rev-vdW-DF2 gives F atom adsorbed on the Al-terminated Ni2Al3(10-11) surface a shortest bond from adsorbate F to surface Al of 1.92 Å.